Computed values

Within r²SCAN+rVV10, the Pt(111)/MgTiO3(0001) interface (remark: this method failed a lab check: a work of adhesion's change between two substrates) is found to have a work of separation of 0.920 J/m2, a work of adhesion (capped at twice the metal surface energy) of 0.919 J/m2 and an equilibrium wetting angle θ_eq of 124 degrees.
Within r²SCAN+rVV10, 1L-BiOBr in contact with Ti(10-11) (remark: the sheet didn't stay whole) is found to have an unrelaxed W_sep of 2.64 J/m2, an interfacial spacing of 1.96 Å, a WF of the contact of 4.18 eV and a vacuum level with the sheet relative to that without it of 0.794 eV.
monoclinic In2Ge2O7(010) grown on tetragonal GeO2(100) was studied in r²SCAN+rVV10, where its work of separation equals 0.678 J/m2, its shortest distance across the interface equals 1.82 Å and its interfacial dipole shift equals -0.933 eV.
a bilayer of TaPtTe5 was studied in r²SCAN+rVV10, where its normal stiffness equals 51.7 GPa/nm, its shear stiffness K_s equals 10.0 GPa/nm and its interlayer distance between facing atomic planes equals 2.36 Å.
orthorhombic GeSe(001) grown on trigonal Si3N4(10-10) was studied in r²SCAN+rVV10, where its work of separation equals 0.929 J/m2, its shortest distance across the interface equals 1.86 Å and its interfacial dipole shift equals -0.894 eV.
Pm-3m FeRh(100) on I41/amd YSi2(001) was studied in r²SCAN+rVV10, where its work of separation equals 4.20 J/m2, its shortest distance across the interface equals 2.25 Å and its CPD equals -0.357 eV.
Pm-3m ZrIr3(111) on P3121 GaAsO4(0001) was studied in r²SCAN+rVV10 with HSE06 band edges (remark: this method failed a lab check: a barrier's change between two metals on one substrate), where its E_c − E_F at the interface equals 0.928 eV and its E_F − E_v at the interface equals 4.38 eV.
trigonal TiTe2(0001) grown on cubic KCl(100) was studied in r²SCAN+rVV10, where its shortest distance across the interface equals 3.77 Å and its interfacial dipole shift equals 0.360 eV.
the Sb(0001)/LiNbO3(11−20) interface was studied in r²SCAN+rVV10 (remark: this method failed a lab check: a work of adhesion's change between two substrates), where its work of separation equals 0.320 J/m2 and its work of adhesion (capped at twice the metal surface energy) equals 0.319 J/m2.
Pnma Sb2Se3(100) on Ia-3 La2O3(110) was studied in r²SCAN+rVV10, where its work of separation equals 0.606 J/m2, its shortest distance across the interface equals 1.99 Å and its interfacial dipole shift equals 1.92 eV.
Im-3m Na(100) on Fm-3m RbH(100) was studied in r²SCAN+rVV10 (remark: this method failed a lab check: work of separation), where its work of separation equals 0.300 J/m2.
the PtSeTe/BiOBr vdW heterojunction was studied in r²SCAN+rVV10 (remark: unreliable, as it has next to no gap), where its interface binding energy equals 12.2 meV/Å², its interlayer spacing equals 3.70 Å and its dipole-induced potential step at the interface equals 0.0106 eV.
Within r²SCAN+rVV10 with HSE06 band edges, a bcc Ta(100) contact on orthorhombic Ba2ZnSb2(010) (remark: this method failed a lab check: a barrier's change between two metals on one substrate) is found to have an E_c − E_F at the interface of 0.157 eV and an E_F − E_v at the interface of 0.458 eV.
Within r²SCAN+rVV10, orthorhombic OsP2(101) grown on cubic CsCl(100) is found to have a work of separation of 0.672 J/m2, a shortest distance across the interface of 2.50 Å and an interfacial dipole shift of 0.517 eV.
Within r²SCAN+rVV10 with HSE06 band edges, the cubic K2SiF6(111)/cubic Si(110) heterojunction, lattice match 2 is found to have a VBM of K2SiF6 relative to Si of -4.45 eV and a CBM of K2SiF6 relative to Si of 4.64 eV.
the kesterite Cu2ZnGeTe4(001)/orthorhombic SrZrO3(101) heterojunction was studied in r²SCAN+rVV10 with HSE06 band edges, where its VBM of Cu2ZnGeTe4 relative to SrZrO3 equals 2.54 eV and its CBM of Cu2ZnGeTe4 relative to SrZrO3 equals -2.37 eV.
Within r²SCAN+rVV10, P63/mmc MoS2(0001) on P63mc GaN(0001)A is found to have a work of separation of 0.634 J/m2, a shortest distance across the interface of 1.59 Å and an interfacial dipole shift of 0.0874 eV.
Within r²SCAN+rVV10, hexagonal WN(10-12) grown on B2 PrMg(100) is found to have a work of separation of 2.80 J/m2, a shortest distance across the interface of 2.74 Å and a CPD of 1.94 eV.
rock-salt NiO(100) grown on monoclinic Ga2O3(100) was studied in r²SCAN+rVV10, where its work of separation equals 2.29 J/m2, its shortest distance across the interface equals 2.00 Å and its interfacial dipole shift equals -0.391 eV.
R-3m Ba3V2O8(0001) on Fm-3m Rb2O(111) was studied in r²SCAN+rVV10, where its work of separation equals 0.628 J/m2, its shortest distance across the interface equals 2.54 Å and its interfacial dipole shift equals 1.32 eV.
SrGeO3/BiGaO3 on SrTiO3(001) was studied in a dielectric-dependent hybrid+SOC, where its VBM of SrGeO3 relative to BiGaO3 equals -1.01 eV, its calculated band gap of SrGeO3 equals 2.21 eV and its calculated band gap of BiGaO3 equals 3.19 eV.
Within r²SCAN+rVV10 with HSE06 band edges, the orthorhombic CaMnO3(010)/tetragonal WO3(001) heterojunction is found to have a VBM of CaMnO3 relative to WO3 of 0.496 eV and a CBM of CaMnO3 relative to WO3 of 0.741 eV.
tetragonal TaAs(103) grown on cubic CaS(100), lattice match 2 was studied in r²SCAN+rVV10 (remark: this method failed a lab check: work of separation), where its work of separation equals 0.487 J/m2.
tetragonal Th2Tl (space group I4/mcm) was studied in r2SCAN, where its shear modulus equals 28 GPa and its Young's modulus (Y) equals 74 GPa.